Compound, Symmetry, System, Method, Remark, Result
HfZrTiN3, "Imm2, no. 44", "neutral Hf vacancy defect (v(Hf)), 30-atom cell", r2SCAN, -, "near-Fermi-level density of states (DOS, window half-width ≈ 0.4 eV) 0.272 states/eV per atom"
NbMnGe, "P-62m, no. 189", "(10-10) facet, 11.0 Å film", PBE, -, "near-Fermi-level density of states (DOS, window half-width ≈ 0.2 eV) 0.674 states/eV per atom; electron spin polarization in an energy window around EF -7.21 %; maximum local spin moment 2.927 μ_B"
GeSi3, P3m1, "neutral Si vacancy (site 7 of 9), 48-atom cell", HSE06, "doubtful: the moment doesn't fit the electron count, so bands are partly filled on this k-mesh", computed HOMO-LUMO energy gap ΔEHL 0.000 eV; total magnetization of the cell 0.518 μ_B; maximum local spin moment 0.075 μ_B
La4PN3, "Pm-3m, no. 221", -, PET-OMAD-S (machine-learned potential), doubtful: the cell and its end members may not have kept one structure, mixing enthalpy with respect to Fm-3m LaN and Fm-3m LaP 164.3 meV per atom